Relaxed structures from a DFT study of W at the coincidence interface of Cu(111) with N-terminated TiN(111)

They can include metastable forms and reference structures, such as a clean host or a free molecule. Learned potentials proposed many of the starting structures, and made any amorphous part.

A periodic cell (Cu83N36Ti27W), relaxed in r2SCAN with the first 30 atoms held:
147
Lattice="7.5849 4.3791 0 -7.5849 4.3791 0 0 0 22.9093" pbc="T T T"
Ti -0.851 1.461 18.439
Ti -3.37 2.925 18.439
Ti 1.687 2.925 18.439
Ti -5.907 4.39 18.439
Ti -0.851 4.391 18.439
Ti 4.206 4.391 18.439
Ti -3.379 5.839 18.439
Ti 1.677 5.84 18.439
Ti -0.841 7.304 18.439
N -5.062 2.926 19.383
N -0.005 2.925 19.383
N 5.052 2.926 19.383
N -0.005 0.006 19.515
N -2.533 1.466 19.525
N 2.523 1.466 19.525
N -2.533 4.385 19.515
N 2.523 4.385 19.515
N -0.005 5.845 19.525
Cu -1.255 0.756 21.129
Cu -2.557 2.927 21.129
Cu 2.499 2.927 21.129
Cu -6.315 5.093 21.129
Cu -3.784 5.135 21.129
Cu -1.259 5.093 21.129
Cu 1.273 5.135 21.129
Cu 3.798 5.093 21.129
Cu -0.029 7.306 21.129
Cu -5.062 2.926 21.278
Cu -0.005 2.925 21.278
Cu 5.052 2.926 21.278
Cu -1.367 2.194 0.301
Cu 1.178 2.182 0.315
Cu 3.69 2.197 0.299
Cu -5.141 4.397 0.309
Cu -2.618 4.384 0.264
Cu -0.083 4.396 0.308
Cu 2.439 4.384 0.263
Cu 4.971 4.396 0.308
Cu 7.494 4.384 0.262
Cu -1.346 6.561 0.315
Cu 1.163 6.575 0.303
Cu 3.709 6.564 0.316
Cu -1.441 3.656 2.347
Cu 3.614 3.659 2.348
Cu -2.705 5.841 2.35
Cu 1.085 8.039 2.349
Cu -0.177 1.459 2.355
Cu 2.355 1.467 2.364
Cu -3.964 3.658 2.353
Cu 1.094 3.656 2.353
Cu 6.15 3.655 2.352
Cu -0.172 5.843 2.367
Cu 2.354 5.84 2.354
Cu 4.882 5.844 2.365
Cu 1.009 0.737 4.415
Cu -2.789 2.927 4.401
Cu -0.255 2.925 4.406
Cu 2.271 2.927 4.407
Cu 4.795 2.927 4.405
Cu -4.052 5.119 4.408
Cu -1.521 5.113 4.408
Cu 1.013 5.109 4.411
Cu 3.538 5.112 4.419
Cu 6.06 5.11 4.41
Cu -0.258 7.302 4.402
Cu 2.271 7.307 4.408
Cu -1.612 2.194 6.44
Cu -2.88 4.385 6.441
Cu 7.249 4.377 6.447
Cu 0.916 6.564 6.444
Cu 0.927 2.2 6.477
Cu 3.436 2.197 6.465
Cu -5.394 4.391 6.483
Cu -0.331 4.381 6.471
Cu 2.191 4.373 6.471
Cu 4.714 4.378 6.494
Cu -1.615 6.578 6.452
Cu 3.453 6.572 6.463
Cu -0.444 1.448 8.463
Cu -4.194 3.639 8.537
Cu -1.714 3.658 8.468
Cu 5.926 3.653 8.55
Cu -2.975 5.839 8.485
Cu 2.09 5.837 8.482
Cu -0.471 5.857 8.51
Cu 4.625 5.856 8.542
Cu 0.847 7.994 8.495
Cu 2.061 1.483 8.591
Cu 3.346 3.619 8.567
Cu 0.866 3.657 8.586
Cu -0.58 2.896 10.408
Cu 0.642 0.61 10.482
Cu 4.606 2.894 10.502
Cu -4.321 5.098 10.511
Cu -1.832 5.062 10.523
Cu 3.254 5.097 10.491
Cu 0.674 5.201 10.496
Cu 2.078 7.29 10.5
Cu 5.754 5.107 10.559
Cu -0.511 7.268 10.736
Cu -3.034 2.896 10.781
W 1.878 2.909 11.146
N 0.128 2.916 12.238
N -2.474 1.457 12.297
N -7.534 4.393 12.295
N -2.473 4.383 12.29
N 2.606 4.372 12.252
N -4.973 5.844 12.264
N 0.055 5.83 12.293
N -5.004 2.922 12.357
N -2.494 7.302 12.37
Ti -1.572 2.921 13.302
Ti 5.947 4.389 13.321
Ti -1.638 5.834 13.307
Ti 0.898 7.303 13.297
Ti 0.885 1.422 13.411
Ti -4.177 4.407 13.371
Ti 0.881 4.417 13.406
Ti 3.405 5.814 13.364
Ti 3.472 2.924 13.477
N -0.807 1.462 14.661
N -3.317 2.922 14.654
N 1.722 2.923 14.669
N -5.863 4.369 14.674
N -0.808 4.385 14.658
N 4.264 4.396 14.685
N -3.319 5.829 14.685
N 1.721 5.853 14.672
N -0.802 7.301 14.666
Ti -2.493 1.457 15.878
Ti -5.04 2.924 15.884
Ti 0.041 2.923 15.902
Ti -7.548 4.391 15.881
Ti -2.492 4.39 15.879
Ti 2.551 4.376 15.916
Ti -5.035 5.85 15.917
Ti 0.036 5.837 15.879
Ti -2.51 7.302 15.892
N 0.856 1.462 17.126
N -1.673 2.924 17.111
N 3.388 2.925 17.129
N -4.193 4.38 17.113
N 0.855 4.388 17.124
N 5.92 4.386 17.118
N -1.665 5.842 17.119
N 3.392 5.848 17.113
N 0.857 7.302 17.117

A periodic cell (Cu83N36Ti27W), relaxed in r2SCAN with the first 30 atoms held:
147
Lattice="7.5849 4.3791 0 -7.5849 4.3791 0 0 0 22.9093" pbc="T T T"
Ti -0.851 1.461 18.439
Ti -3.37 2.925 18.439
Ti 1.687 2.925 18.439
Ti -5.907 4.39 18.439
Ti -0.851 4.391 18.439
Ti 4.206 4.391 18.439
Ti -3.379 5.839 18.439
Ti 1.677 5.84 18.439
Ti -0.841 7.304 18.439
N -5.062 2.926 19.383
N -0.005 2.925 19.383
N 5.052 2.926 19.383
N -0.005 0.006 19.515
N -2.533 1.466 19.525
N 2.523 1.466 19.525
N -2.533 4.385 19.515
N 2.523 4.385 19.515
N -0.005 5.845 19.525
Cu -1.255 0.756 21.129
Cu -2.557 2.927 21.129
Cu 2.499 2.927 21.129
Cu -6.315 5.093 21.129
Cu -3.784 5.135 21.129
Cu -1.259 5.093 21.129
Cu 1.273 5.135 21.129
Cu 3.798 5.093 21.129
Cu -0.029 7.306 21.129
Cu -5.062 2.926 21.278
Cu -0.005 2.925 21.278
Cu 5.052 2.926 21.278
Cu -0.002 0.007 0.265
Cu -1.282 2.193 0.312
Cu 1.263 2.186 0.312
Cu 3.776 2.196 0.311
Cu -5.056 4.393 0.312
Cu -2.537 4.386 0.265
Cu 0.003 4.397 0.311
Cu 2.523 4.381 0.265
Cu 5.056 4.397 0.312
Cu -1.264 6.561 0.312
Cu 1.245 6.576 0.312
Cu 3.795 6.565 0.312
Cu -1.276 3.662 2.35
Cu 6.326 3.66 2.35
Cu -2.533 1.466 2.378
Cu -0.007 1.464 2.362
Cu 2.524 1.467 2.364
Cu -6.327 3.657 2.362
Cu -3.793 3.655 2.36
Cu 1.262 3.658 2.36
Cu 3.787 3.659 2.361
Cu -2.533 5.842 2.362
Cu -0.005 5.846 2.379
Cu 2.523 5.835 2.35
Cu -1.26 0.74 4.426
Cu 1.263 0.739 4.412
Cu -2.532 2.931 4.426
Cu -0.014 2.937 4.409
Cu 2.528 2.929 4.411
Cu 5.069 2.936 4.408
Cu -3.793 5.117 4.412
Cu -1.27 5.12 4.426
Cu 1.265 5.114 4.426
Cu 3.791 5.113 4.427
Cu 0.003 7.312 4.426
Cu 2.529 7.292 4.409
Cu 0.003 0.012 6.481
Cu -1.276 2.202 6.486
Cu 1.245 2.209 6.456
Cu 3.807 2.209 6.456
Cu -5.056 4.367 6.456
Cu -2.535 4.39 6.48
Cu -0.009 4.396 6.485
Cu 2.527 4.382 6.48
Cu 5.064 4.395 6.486
Cu -1.256 6.58 6.485
Cu 1.26 6.567 6.485
Cu 3.792 6.566 6.486
Cu -1.271 3.665 8.546
Cu 1.258 3.69 8.547
Cu 6.327 3.656 8.547
Cu -2.503 5.835 8.549
Cu 2.519 5.84 8.546
Cu 1.235 8.016 8.547
Cu -2.532 1.467 8.577
Cu -0.042 1.455 8.551
W 2.523 1.466 8.562
Cu -3.765 3.631 8.552
Cu 3.798 3.694 8.552
Cu -0.004 5.846 8.578
Cu -5.065 2.948 10.499
Cu 0.017 2.919 10.498
Cu 5.036 2.913 10.5
Cu -2.484 2.913 10.639
Cu -1.261 5.123 10.643
Cu 1.247 5.12 10.641
Cu 6.279 5.081 10.64
Cu 3.775 5.165 10.641
Cu -0.002 7.293 10.642
Cu 1.224 0.745 10.687
Cu 2.548 2.951 10.687
Cu -3.791 5.083 10.688
N -0.001 0.011 12.255
N -2.53 1.465 12.271
N 2.526 1.465 12.293
N -2.534 4.385 12.254
N 2.529 4.383 12.254
N -0.002 5.845 12.265
N -5.055 2.926 12.399
N -0.004 2.923 12.399
N 5.053 2.928 12.399
Ti -1.695 2.927 13.339
Ti 0.842 4.389 13.332
Ti 5.902 4.393 13.34
Ti -1.687 5.843 13.332
Ti 3.372 5.839 13.339
Ti 0.838 7.306 13.332
Ti 0.843 1.464 13.357
Ti 3.366 2.926 13.357
Ti -4.215 4.39 13.358
N -0.85 1.466 14.664
N -3.372 2.923 14.665
N 1.682 2.927 14.667
N -5.903 4.384 14.667
N -0.848 4.389 14.66
N 4.212 4.389 14.664
N -3.372 5.845 14.667
N 1.68 5.842 14.66
N -0.842 7.304 14.661
Ti -0.002 0.007 15.889
Ti -2.532 1.465 15.892
Ti 2.525 1.466 15.897
Ti -5.062 2.926 15.892
Ti -0.002 2.926 15.892
Ti 5.054 2.924 15.892
Ti -2.532 4.387 15.89
Ti 2.524 4.385 15.89
Ti -0.003 5.844 15.891
N 0.84 1.464 17.12
N -1.692 2.925 17.117
N 3.365 2.926 17.119
N -4.217 4.387 17.12
N 0.84 4.388 17.118
N 5.896 4.388 17.117
N -1.688 5.844 17.119
N 3.369 5.844 17.118
N 0.836 7.304 17.118

A periodic cell (Cu83N36Ti27W), relaxed in r2SCAN with the first 30 atoms held:
147
Lattice="7.5849 4.3791 0 -7.5849 4.3791 0 0 0 22.9093" pbc="T T T"
Ti -0.851 1.461 18.439
Ti -3.37 2.925 18.439
Ti 1.687 2.925 18.439
Ti -5.907 4.39 18.439
Ti -0.851 4.391 18.439
Ti 4.206 4.391 18.439
Ti -3.379 5.839 18.439
Ti 1.677 5.84 18.439
Ti -0.841 7.304 18.439
N -5.062 2.926 19.383
N -0.005 2.925 19.383
N 5.052 2.926 19.383
N -0.005 0.006 19.515
N -2.533 1.466 19.525
N 2.523 1.466 19.525
N -2.533 4.385 19.515
N 2.523 4.385 19.515
N -0.005 5.845 19.525
Cu -1.255 0.756 21.129
Cu -2.557 2.927 21.129
Cu 2.499 2.927 21.129
Cu -6.315 5.093 21.129
Cu -3.784 5.135 21.129
Cu -1.259 5.093 21.129
Cu 1.273 5.135 21.129
Cu 3.798 5.093 21.129
Cu -0.029 7.306 21.129
Cu -5.062 2.926 21.278
Cu -0.005 2.925 21.278
Cu 5.052 2.926 21.278
Cu -1.398 2.037 0.292
Cu 1.15 2.022 0.311
Cu -5.173 4.237 0.334
Cu -2.65 4.225 0.262
Cu -0.118 4.237 0.329
Cu 2.404 4.226 0.263
Cu 4.938 4.239 0.331
Cu -3.924 6.416 0.292
Cu -1.381 6.403 0.313
Cu 1.131 6.417 0.292
Cu 3.677 6.403 0.311
Cu -0.124 8.606 0.264
Cu -0.241 1.143 2.345
Cu 3.55 3.339 2.349
Cu -2.768 5.518 2.342
Cu 2.287 5.522 2.342
Cu -4.024 3.336 2.368
Cu -1.505 3.338 2.351
Cu 1.031 3.334 2.362
Cu -5.291 5.531 2.382
Cu -0.236 5.532 2.373
Cu 4.818 5.533 2.381
Cu -1.5 7.719 2.366
Cu 1.02 7.721 2.35
Cu -2.871 2.461 4.436
Cu -0.344 2.453 4.406
Cu 2.184 2.462 4.43
Cu -4.131 4.641 4.426
Cu -1.605 4.638 4.407
Cu 0.921 4.639 4.412
Cu 3.442 4.646 4.409
Cu -6.667 4.652 4.412
Cu 5.975 4.653 4.423
Cu -2.875 6.828 4.394
Cu -0.347 6.842 4.417
Cu 2.18 6.835 4.395
Cu -5.514 3.763 6.449
Cu 4.605 3.758 6.441
Cu -1.72 5.94 6.443
Cu 0.805 5.942 6.446
Cu -1.719 1.583 6.497
Cu 0.803 1.581 6.482
Cu -0.449 3.746 6.474
Cu -2.97 3.764 6.508
Cu 2.07 3.767 6.495
Cu -4.25 5.956 6.472
Cu 3.329 5.96 6.457
Cu -0.455 8.161 6.471
Cu -4.368 2.903 8.515
Cu 3.241 2.892 8.534
Cu -0.583 5.041 8.506
Cu -5.629 5.06 8.502
Cu 4.467 5.055 8.478
Cu -1.804 7.224 8.473
Cu 0.701 7.234 8.473
Cu -0.605 0.711 8.589
Cu -1.801 2.858 8.621
Cu 0.693 2.852 8.594
Cu -3.124 5.097 8.554
Cu 1.932 5.094 8.55
Cu -6.986 4.145 10.432
Cu -3.259 1.983 10.466
Cu 1.943 1.971 10.528
Cu 5.526 4.045 10.474
Cu -1.993 4.243 10.54
Cu 3.02 4.234 10.532
Cu -0.61 6.345 10.524
Cu -4.467 4.195 10.618
Cu 0.544 4.165 10.596
Cu 1.874 6.446 10.646
Cu -3.193 6.392 10.66
W -0.765 1.8 11.147
N 0.021 0.204 12.248
N -2.45 1.615 12.24
N 2.556 1.544 12.341
N -5.01 3.047 12.287
N 0.057 3.094 12.294
N 5.104 3.056 12.271
N 0.038 5.931 12.322
N -2.503 4.468 12.384
N 2.549 4.483 12.371
Ti 3.402 3.028 13.29
Ti -1.646 5.949 13.288
Ti 3.448 5.947 13.322
Ti 0.853 7.452 13.281
Ti -4.184 4.482 13.368
Ti 0.872 4.478 13.428
Ti 5.918 4.464 13.384
Ti 0.922 1.578 13.45
Ti -1.675 3.073 13.492
N -0.82 1.539 14.674
N -3.361 2.997 14.686
N 1.731 3.01 14.694
N -5.881 4.454 14.671
N -0.821 4.489 14.699
N 4.234 4.457 14.662
N -3.347 5.923 14.674
N 1.715 5.944 14.659
N -0.82 7.38 14.652
Ti 0.01 0.074 15.902
Ti -2.502 1.523 15.911
Ti 2.533 1.533 15.894
Ti -5.037 2.989 15.881
Ti 0.013 2.976 15.927
Ti 5.075 2.989 15.878
Ti -2.5 4.438 15.899
Ti 2.556 4.435 15.886
Ti 0.002 5.912 15.883
N 0.855 1.501 17.129
N -1.679 2.963 17.133
N 3.383 2.964 17.12
N -4.208 4.424 17.121
N 0.854 4.43 17.118
N 5.905 4.418 17.121
N -1.676 5.888 17.121
N 3.377 5.883 17.114
N 0.852 7.342 17.112

A slab (Cu84N36Ti27W, net moment 0.9 μB), relaxed in r2SCAN with the first 30 atoms held:
148
Lattice="7.5849 4.3791 0 -7.5849 4.3791 0 0 0 34.14" pbc="T T F"
Ti -0.851 1.46 12.562
Ti -3.37 2.925 12.562
Ti 1.687 2.925 12.562
Ti -5.908 4.39 12.562
Ti -0.851 4.39 12.562
Ti 4.206 4.39 12.562
Ti -3.38 5.839 12.562
Ti 1.677 5.839 12.562
Ti -0.842 7.304 12.562
N -5.062 2.925 13.506
N -0.005 2.925 13.506
N 5.052 2.925 13.506
N -0.005 0.006 13.638
N -2.534 1.465 13.649
N 2.523 1.465 13.649
N -2.534 4.385 13.638
N 2.523 4.385 13.638
N -0.005 5.844 13.649
Cu -1.256 0.756 15.253
Cu -2.558 2.927 15.253
Cu 2.499 2.927 15.253
Cu -6.316 5.093 15.253
Cu -3.784 5.134 15.253
Cu -1.259 5.093 15.253
Cu 1.273 5.135 15.253
Cu 3.798 5.093 15.253
Cu -0.029 7.306 15.253
Cu -5.062 2.925 15.401
Cu -0.005 2.925 15.401
Cu 5.052 2.925 15.401
W 1.683 2.924 5.451
N 2.492 1.522 6.31
N 0.064 2.923 6.311
N 2.493 4.325 6.31
N 0.019 0.042 6.524
N -2.537 1.474 6.478
N -5.048 2.923 6.479
N 5.009 2.923 6.524
N -2.538 4.373 6.478
N 0.019 5.805 6.523
Ti -1.713 2.924 7.345
Ti -4.205 4.362 7.348
Ti 5.893 4.389 7.316
Ti -1.692 5.838 7.316
Ti 3.38 5.864 7.347
Ti 0.846 7.303 7.316
Ti 0.786 1.37 7.588
Ti 3.476 2.923 7.589
Ti 0.786 4.476 7.588
N -3.373 2.924 8.744
N -0.856 1.472 8.785
N 1.683 2.924 8.822
N -5.891 4.381 8.786
N -0.856 4.375 8.785
N 4.207 4.397 8.786
N -3.378 5.829 8.786
N 1.694 5.846 8.786
N -0.846 7.303 8.821
Ti 2.515 1.48 10.048
Ti 0.016 2.924 10.045
Ti 5.059 2.923 10.01
Ti -2.515 4.411 9.967
Ti 2.515 4.368 10.047
Ti 7.578 4.377 10.01
Ti -0.006 5.849 10.009
Ti 5.07 5.816 9.967
Ti 2.492 7.303 9.969
N 0.835 1.459 11.248
N -1.698 2.924 11.223
N 3.373 2.924 11.247
N -4.213 4.376 11.223
N 0.835 4.389 11.248
N 5.892 4.39 11.249
N -1.692 5.837 11.249
N 3.373 5.851 11.223
N 0.845 7.303 11.249
Cu -0.004 0.008 17.307
Cu -2.532 4.387 17.307
Cu 2.523 4.387 17.306
Cu -1.281 2.197 17.353
Cu 1.266 2.187 17.353
Cu 3.776 2.198 17.353
Cu -5.054 4.398 17.352
Cu 0.002 4.398 17.353
Cu 5.059 4.397 17.353
Cu -1.262 6.566 17.353
Cu 1.247 6.577 17.353
Cu 3.794 6.566 17.353
Cu -2.533 1.469 19.422
Cu -0.006 1.465 19.408
Cu 2.524 1.469 19.422
Cu -6.328 3.661 19.408
Cu -3.792 3.66 19.407
Cu -1.271 3.661 19.407
Cu 1.265 3.66 19.408
Cu 3.785 3.662 19.408
Cu 6.321 3.66 19.407
Cu -2.534 5.844 19.408
Cu -0.005 5.849 19.422
Cu 2.523 5.843 19.408
Cu -1.266 0.741 21.479
Cu 1.261 0.741 21.479
Cu -5.059 2.931 21.47
Cu -2.53 2.932 21.479
Cu -0.002 2.931 21.471
Cu 2.526 2.932 21.479
Cu 5.054 2.931 21.47
Cu -3.794 5.12 21.479
Cu -1.268 5.12 21.479
Cu 1.263 5.121 21.479
Cu 3.789 5.12 21.48
Cu -0.002 7.311 21.479
Cu -0.002 0.013 23.543
Cu -3.795 2.203 23.542
Cu -1.265 2.203 23.542
Cu 1.262 2.203 23.542
Cu 3.791 2.203 23.542
Cu -5.059 4.392 23.542
Cu -2.531 4.392 23.543
Cu -0.002 4.392 23.542
Cu 2.526 4.392 23.543
Cu 5.055 4.392 23.542
Cu -1.267 6.582 23.542
Cu 1.263 6.582 23.542
Cu -2.527 1.476 25.601
Cu 0.001 1.475 25.602
Cu 2.529 1.476 25.601
Cu -6.32 3.665 25.602
Cu -3.792 3.665 25.602
Cu -1.263 3.665 25.602
Cu 1.265 3.665 25.602
Cu 3.793 3.665 25.602
Cu 6.322 3.665 25.602
Cu -2.527 5.854 25.602
Cu 0.001 5.855 25.601
Cu 2.529 5.854 25.602
Cu -1.265 0.745 27.642
Cu 1.264 0.745 27.642
Cu -5.057 2.935 27.643
Cu -2.529 2.935 27.643
Cu 0 2.935 27.643
Cu 2.528 2.935 27.643
Cu 5.056 2.935 27.643
Cu -3.793 5.124 27.643
Cu -1.265 5.124 27.643
Cu 1.264 5.124 27.642
Cu 3.792 5.124 27.643
Cu 0 7.314 27.643

A slab (Cu84N36Ti27W), relaxed in r2SCAN with the first 30 atoms held:
148
Lattice="7.5849 4.3791 0 -7.5849 4.3791 0 0 0 34.14" pbc="T T F"
Ti -0.851 1.46 12.562
Ti -3.37 2.925 12.562
Ti 1.687 2.925 12.562
Ti -5.908 4.39 12.562
Ti -0.851 4.39 12.562
Ti 4.206 4.39 12.562
Ti -3.38 5.839 12.562
Ti 1.677 5.839 12.562
Ti -0.842 7.304 12.562
N -5.062 2.925 13.506
N -0.005 2.925 13.506
N 5.052 2.925 13.506
N -0.005 0.006 13.638
N -2.534 1.465 13.649
N 2.523 1.465 13.649
N -2.534 4.385 13.638
N 2.523 4.385 13.638
N -0.005 5.844 13.649
Cu -1.256 0.756 15.253
Cu -2.558 2.927 15.253
Cu 2.499 2.927 15.253
Cu -6.316 5.093 15.253
Cu -3.784 5.134 15.253
Cu -1.259 5.093 15.253
Cu 1.273 5.135 15.253
Cu 3.798 5.093 15.253
Cu -0.029 7.306 15.253
Cu -5.062 2.925 15.401
Cu -0.005 2.925 15.401
Cu 5.052 2.925 15.401
W -1.691 2.925 5.449
N -2.514 1.5 6.274
N -0.045 2.925 6.274
N -2.514 4.349 6.273
N -0.015 0.023 6.488
N 2.518 1.456 6.495
N -5.042 2.925 6.489
N 5.063 2.925 6.495
N 2.518 4.394 6.495
N -0.015 5.827 6.488
Ti 0.838 7.304 7.33
Ti 0.863 1.429 7.362
Ti 3.365 2.925 7.356
Ti 5.913 4.344 7.363
Ti -4.264 4.389 7.364
Ti 0.863 4.421 7.362
Ti 3.321 5.841 7.364
Ti -1.673 5.885 7.364
Ti -1.69 2.925 7.817
N -0.841 1.452 8.821
N -3.389 2.925 8.822
N 1.664 2.925 8.777
N -5.904 4.388 8.757
N -0.841 4.398 8.822
N 4.217 4.4 8.777
N -3.368 5.828 8.776
N 1.681 5.842 8.757
N -0.849 7.304 8.757
Ti -0.015 0.022 9.994
Ti 2.532 1.478 10
Ti -5.042 2.924 9.995
Ti 0.023 2.924 10.047
Ti 5.036 2.924 10
Ti -2.548 4.408 10.048
Ti 2.532 4.37 9.999
Ti -0.014 5.827 9.994
Ti 5.037 5.82 10.048
N 0.844 1.456 11.242
N -1.691 2.924 11.246
N 3.366 2.924 11.238
N -4.23 4.385 11.242
N 0.844 4.393 11.241
N 5.9 4.374 11.242
N 3.355 5.843 11.242
N -1.684 5.854 11.242
N 0.837 7.303 11.224
Cu -0.005 0.007 17.307
Cu -2.533 4.385 17.306
Cu 2.523 4.385 17.307
Cu -1.281 2.196 17.353
Cu 1.266 2.185 17.353
Cu 3.776 2.196 17.353
Cu -5.054 4.396 17.353
Cu 0.002 4.397 17.353
Cu 5.059 4.396 17.353
Cu -1.263 6.565 17.354
Cu 1.247 6.575 17.353
Cu 3.793 6.564 17.353
Cu -2.533 1.467 19.422
Cu -0.006 1.462 19.408
Cu 2.523 1.467 19.422
Cu -6.329 3.659 19.407
Cu -3.792 3.658 19.408
Cu -1.272 3.659 19.407
Cu 1.264 3.658 19.407
Cu 3.784 3.659 19.407
Cu 6.321 3.658 19.407
Cu -2.535 5.841 19.408
Cu -0.005 5.846 19.422
Cu 2.522 5.841 19.408
Cu -1.267 0.738 21.479
Cu 1.26 0.737 21.479
Cu -5.059 2.928 21.47
Cu -2.531 2.929 21.479
Cu -0.003 2.928 21.47
Cu 2.525 2.929 21.479
Cu 5.054 2.928 21.47
Cu -3.795 5.117 21.479
Cu -1.268 5.117 21.479
Cu 1.262 5.117 21.479
Cu 3.788 5.117 21.479
Cu -0.003 7.308 21.479
Cu -0.003 0.008 23.543
Cu -3.796 2.199 23.542
Cu -1.266 2.199 23.541
Cu 1.26 2.199 23.541
Cu 3.79 2.199 23.541
Cu -5.06 4.387 23.542
Cu -2.532 4.388 23.543
Cu -0.003 4.388 23.542
Cu 2.525 4.388 23.543
Cu 5.053 4.387 23.541
Cu -1.268 6.578 23.542
Cu 1.262 6.578 23.541
Cu -2.529 1.471 25.601
Cu 0 1.47 25.602
Cu 2.528 1.471 25.601
Cu -6.321 3.66 25.602
Cu -3.793 3.66 25.602
Cu -1.264 3.66 25.602
Cu 1.264 3.66 25.602
Cu 3.792 3.66 25.602
Cu 6.32 3.66 25.602
Cu -2.529 5.849 25.602
Cu 0 5.85 25.601
Cu 2.528 5.849 25.602
Cu -1.266 0.74 27.643
Cu 1.262 0.74 27.643
Cu -5.058 2.929 27.643
Cu -2.53 2.929 27.643
Cu -0.002 2.929 27.643
Cu 2.527 2.929 27.643
Cu 5.055 2.929 27.643
Cu -3.795 5.119 27.642
Cu -1.266 5.119 27.642
Cu 1.262 5.119 27.642
Cu 3.791 5.119 27.643
Cu -0.002 7.308 27.643

A slab (Cu83N36Ti27W), relaxed in r2SCAN with the first 30 atoms held:
147
Lattice="7.5849 4.3791 0 -7.5849 4.3791 0 0 0 34.14" pbc="T T F"
Ti -0.851 1.46 12.562
Ti -3.37 2.925 12.562
Ti 1.687 2.925 12.562
Ti -5.908 4.39 12.562
Ti -0.851 4.39 12.562
Ti 4.206 4.39 12.562
Ti -3.38 5.839 12.562
Ti 1.677 5.839 12.562
Ti -0.842 7.304 12.562
N -5.062 2.925 13.506
N -0.005 2.925 13.506
N 5.052 2.925 13.506
N -0.005 0.006 13.638
N -2.534 1.465 13.649
N 2.523 1.465 13.649
N -2.534 4.385 13.638
N 2.523 4.385 13.638
N -0.005 5.844 13.649
Cu -1.256 0.756 15.253
Cu -2.558 2.927 15.253
Cu 2.499 2.927 15.253
Cu -6.316 5.093 15.253
Cu -3.784 5.134 15.253
Cu -1.259 5.093 15.253
Cu 1.273 5.135 15.253
Cu 3.798 5.093 15.253
Cu -0.029 7.306 15.253
Cu -5.062 2.925 15.401
Cu -0.005 2.925 15.401
Cu 5.052 2.925 15.401
N -0.005 0.006 6.501
N -2.534 1.465 6.501
N 2.523 1.465 6.502
N -5.062 2.925 6.501
N -0.005 2.925 6.502
N 5.051 2.925 6.501
N -2.534 4.385 6.502
N 2.523 4.385 6.501
N -0.005 5.845 6.501
Ti 0.837 1.466 7.309
Ti -1.691 2.925 7.309
Ti 3.366 2.925 7.309
Ti -4.219 4.385 7.31
Ti 0.838 4.385 7.309
Ti 5.894 4.385 7.309
Ti -1.691 5.845 7.309
Ti 3.366 5.845 7.309
Ti 0.838 7.304 7.308
N -0.848 1.465 8.846
N -3.376 2.925 8.846
N 1.681 2.925 8.846
N -5.905 4.385 8.846
N -0.848 4.385 8.846
N 4.208 4.385 8.846
N -3.377 5.844 8.846
N 1.68 5.844 8.846
N -0.847 7.304 8.846
Ti -0.005 0.005 9.992
Ti -2.533 1.465 9.992
Ti 2.523 1.464 9.992
Ti -5.061 2.924 9.994
Ti -0.005 2.924 9.993
Ti 5.052 2.924 9.993
Ti -2.533 4.384 9.992
Ti 2.524 4.384 9.991
Ti -0.005 5.844 9.992
N 0.838 1.465 11.236
N -1.69 2.924 11.236
N 3.366 2.925 11.236
N -4.219 4.384 11.236
N 0.838 4.384 11.236
N 5.894 4.384 11.236
N -1.69 5.844 11.236
N 3.366 5.844 11.236
N 0.838 7.303 11.236
Cu -0.007 0.006 17.308
Cu -2.533 4.382 17.308
Cu 2.523 4.384 17.308
Cu -1.28 2.196 17.353
Cu 1.264 2.182 17.355
Cu 3.772 2.197 17.352
Cu -5.054 4.396 17.353
Cu 0 4.395 17.354
Cu 5.057 4.394 17.354
Cu -1.263 6.563 17.353
Cu 1.246 6.571 17.352
Cu 3.791 6.562 17.354
Cu -2.531 1.467 19.419
Cu -0.008 1.46 19.41
Cu 2.522 1.464 19.423
Cu -3.794 3.655 19.408
Cu -1.273 3.657 19.41
Cu 1.263 3.655 19.405
Cu 3.782 3.657 19.409
Cu 6.319 3.655 19.408
Cu -2.54 5.84 19.403
Cu -0.007 5.844 19.423
Cu 2.521 5.838 19.409
Cu 1.255 8.032 19.403
Cu -1.262 0.737 21.481
Cu 1.262 0.729 21.475
Cu -5.057 2.921 21.472
Cu -2.528 2.929 21.481
Cu -0.002 2.926 21.471
Cu 2.525 2.927 21.479
Cu 5.05 2.93 21.472
Cu -3.798 5.116 21.482
Cu -1.273 5.119 21.475
Cu 1.262 5.114 21.479
Cu 3.793 5.117 21.474
Cu -0.003 7.302 21.482
Cu -3.79 2.198 23.54
Cu -1.266 2.196 23.548
Cu 1.26 2.188 23.543
Cu 3.788 2.196 23.545
Cu -5.062 4.376 23.54
Cu -2.538 4.389 23.542
Cu -0.011 4.389 23.543
Cu 2.53 4.388 23.544
Cu 5.058 4.389 23.54
Cu 7.582 4.378 23.542
Cu -1.276 6.578 23.54
Cu 1.261 6.574 23.545
Cu -0.024 1.437 25.618
Cu -2.532 1.466 25.607
Cu -6.324 3.655 25.606
Cu -3.795 3.654 25.598
Cu -1.303 3.652 25.618
Cu 3.823 3.652 25.617
Cu 6.316 3.657 25.598
Cu -5.039 5.815 25.614
Cu -2.532 5.845 25.606
Cu -0.019 5.878 25.614
Cu 2.539 5.877 25.616
W 1.259 3.655 25.717
Cu 1.26 0.735 27.654
Cu -2.555 2.907 27.662
Cu -5.063 2.954 27.659
Cu -3.771 5.103 27.658
Cu -1.268 5.115 27.654
Cu 3.788 5.115 27.657
Cu 6.29 5.104 27.662
Cu -2.509 7.288 27.659
Cu -0.001 7.332 27.658
Cu -0.034 2.908 27.755
Cu 2.553 2.907 27.753
Cu 1.258 5.149 27.753
